Computed values

We ran harmonic transition-state theory on rev-vdW-DF2 on cyclo[CH(O)CHCHCHCHCH]* + O* → cyclo[CCHCH(O)CHCHCH]* + OH* on Mo(321) (remark: this method missed its lab check on barriers) and found that its log10(kf/s⁻¹) at 200 °C, per site at unit coverages is -1.6, its log10(kf/s⁻¹) at 300 °C, per site at unit coverages is 1.0, its log10(kf/s⁻¹) at 400 °C, per site at unit coverages is 2.8 and its log10 of the reverse reaction rate per site in s⁻¹ at unit coverages and 300 °C is 6.6. When a freestanding 1.95 nm thick membrane with (001) surface orientation, made of MoSi₂ in No. 139 ([010] transport at 300 K, 15 atomic layers, two Si-terminated surfaces with an as-cut outer Si–Mo interlayer distance of 1.29 Å) is calculated with RPBE on rescaled r2SCAN geometries (remark: not checked against measurements), the ballistic-limit G/W (chemical potential shift Δμ = -0.2 eV) is 6.49 G₀/nm, the ballistic-limit G/W (chemical potential shift Δμ = -0.1 eV) is 4.75 G₀/nm, the ballistic-limit G/W (chemical potential shift Δμ = +0.1 eV) is 5.61 G₀/nm and the ballistic-limit G/W (chemical potential shift Δμ = +0.2 eV) is 7.32 G₀/nm. We ran scalar-relativistic MP2 on a two-atom system of uncharged K and Ba in free space (lowest-energy state found, with respect to the isolated atoms) (remark: not checked against measurements) and found that its V(r = 2.6 Å) is 2.452 eV, its V(r = 2.8 Å) is 1.826 eV, its V(r = 3 Å) is 1.393 eV, its V(r = 3.25 Å) is 0.849 eV, its V(r = 3.5 Å) is 0.466 eV and its V(r = 3.75 Å) is 0.238 eV. We ran r2SCAN+rVV10 on layered hexagonal (held flat) Al0.83Sc0.17N with La on 2.08% of the cation sites (stress-free, one quasi-random Al39Sc8LaN48 cell) (remark: not checked against measurements) and found that its a-axis lattice parameter is 3.382 Å and its cell parameter c is 4.256 Å. We ran r2SCAN on slip by 1/2[11̄0] on the (110) plane in HfN in No. 225 (2% biaxial tensile strain in the plane) and found that its modulus of the Burgers vector for this slip is 3.264 Å. We ran r2SCAN+rVV10 on an unsupported (110) nanosheet comprising 2 cationic layers of orthorhombic Pbcn-HfO₂ (bare slab, Miller indices for a 4.9 × 5.7 × 5.2 Å cell) (remark: not checked against measurements) and found that its average surface M–O_2c bond length is 1.97 Å, its mean net Bader charge of surface O coordinated to 2 metal atoms is -1.24 e, its average surface M–O_3c bond length is 2.08 Å and its mean net Bader charge of surface O coordinated to 3 metal atoms is -1.34 e. We ran RPBE on F at the coincidence interface of Ir(111) with O-terminated α-quartz SiO2(0001) (one solute atom per 0.83 nm², matched at 13:4 surface cells, rotated by 13.9°, SiO2 strained by -0.4% and -0.4%) (remark: not checked against measurements; an idealized interface, with no sites tried inside the SiO2; the partner has distorted; a lower, rearranged form isn't counted) and found that its energy change on moving the solute from a substitutional site in bulk Ir to the most stable segregation site is -3.70 eV. We ran one-shot HSE06 on r2SCAN+rVV10 orbitals and geometries on a free-standing (111) film of 5 cation layers cut from polar orthorhombic (Pca21) Hf0.5Zr0.5O2 (polar axis c, Hf and Zr in alternate planes, with 1 × (Cl⁻ added on the positive face and H⁺ added on the negative face) per 45 Å² cell) (remark: not checked against measurements; sensitive to the arrangement of H) and found that its shift in bulk-based ionization potential from the bare-slab value (averaged over both surfaces) is -0.16 eV.